{"compound": "amorphous SiO2 with 4.1 OH per nm²", "system": "reaction O-H* + O-La(C5H5)2* → (O)2La(C5H5)* + CpH (later ligand exchange; following O-H* + LaCp3 → O-La(C5H5)2* + CpH; the grafted La is bonded to one O and two OH of the surface), 1.45 nm² cell", "method": "HSE06-D3(BJ)//r²SCAN+rVV10", "remark": "r2SCAN+rVV10 missed its lab check on barriers; a higher saddle may lie on the way; one patch of a glass that a learned potential made", "Ea [eV]": 0.89, "reverse activation energy relative to the adsorbed products [eV]": 0.87, "overall Ea (max. rise from any state to a later state, incl. desorption) [eV]": 0.89}